* α-cristobalite SiO2(101) with 4.9 single silanols per nm², band of the antisymmetric C-H stretch of CH3 bonded to O (2 modes per cell) at the reacting site after the step O-HfCl3* + MeOH → O-HfCl2(OMe)* + HCl (earlier: HfCl4 binds at O-H and loses Cl as HCl), 1.6 nm² cell: rev-vdW-DF2 (remark: such values missed their lab check in r2SCAN+rVV10; the product may have lower forms) mean harmonic wavenumber weighted by IR intensity 2999 cm-1